* ordered Ba0.5Sr0.5PdP (P-3m1), Se_P, site fraction 1/8: HSE06 (remark: doubtful) substitution energy -1.06 eV